First-principles data

When rhombohedral Ba1 Cu2 Sn1 (space group R-3m) is calculated with WC, the density of states within about 0.2 eV of the Fermi level is 0.397 states/eV per atom and the mean Fermi velocity is 6.059 10⁵ m/s. We ran PET-MAD-S 1.6 (machine-learned potential) on InAl2NAs2 (space group Imm2) and found that its shear modulus (Hill average) is 45.73 GPa, its Young's modulus (Hill average) is 116.4 GPa, its Poisson's ratio (Hill average) is 0.273, its longitudinal speed of sound in a polycrystal is 5.595 km/s, its transverse speed of sound in a polycrystal is 3.128 km/s and its elastic Debye temperature is 383.9 K. When tetragonal Nb1 Ti2 Zn3 (space group P4/mmm) is calculated with rev-vdW-DF2, the density of states within about 0.2 eV of the Fermi level is 0.945 states/eV per atom. We ran PET-OMAD-S (machine-learned potential) on tetragonal Ag2 Mg3 Rh1 (space group P4/mmm) and found that its bulk modulus is 79 GPa. When monoclinic Cs2 H2 S1 Se1 (space group Pm) is calculated with rMGGAC, the mean electron mass is 0.58 m_e. When CaPtMnSi2 (space group I-4m2) is calculated with MACE-MPA-0 (machine-learned potential), the energy of formation is -0.73 eV/atom. When MgV2S6 (space group C2/m) is calculated with hybrid DFT (HSE06), the calculated band gap is 1.45 eV. When Ba2CaLaSb2 (space group P-4m2) is calculated with DFT (r2SCAN), the volume is 38.5 Å³/atom. When hexagonal Hf1 N3 V2 (space group P-6m2) is calculated with DFT-PBEsol, the resistivity from phonons at 300 K (in the basal plane) is 22.45 μΩ cm, the resistivity from phonons at 300 K (along c) is 154.4 μΩ cm, the electron-phonon coupling constant λ is 0.244 and the electrons' mean free path at 300 K is 6.711 nm. We ran DFT-PBEsol on CrB-type vanadium monoboride (biaxially strained by -1.2% in the (100) plane) (remark: without LO-TO splitting) and found that its top optical phonon is 829 cm-1. When hexagonal C1 Ga1 Nb1 Ti1 (space group P-6m2) is calculated with hybrid DFT (HSE06), the energy of formation is -0.83 eV/atom. When tetragonal Au1 Cu2 Sn1 (space group I-4m2) is calculated with DFT (LDA), the resistivity times mean free path, ρλ (along c) is 12.04 10⁻¹⁶ Ω m². When triclinic S4 Ta1 W1 (space group P1) is calculated with r²SCAN+D3(BJ), the lattice constant a is 3.251 Å, the lattice constant b is 5.641 Å, the lattice constant c is 6.353 Å, the density is 7.356 g/cm³, the mean distance to the nearest neighbour is 2.419 Å and the mean distance from W to its 6 nearest neighbours is 2.418 Å. As measured, unstrained MgO (Fm-3m) has a static permittivity of 9.8 (at 10 GHz). When magnesia (under +4.5% shear between [001] and [110]) is calculated with r²SCAN+D3(BJ), the static permittivity is 9.4. When hexagonal Ni2 Sb1 Sn1 (space group P-6m2) (biaxially strained by +2.4% in the (0001) plane) is calculated with LAK, the volume is 18.5 Å³/atom. When tetragonal ordered Sn0.25Si0.25Ge0.5 (space group P-4m2) is calculated with PET-OMat-S (machine-learned potential), the volume is 25.7 Å³/atom.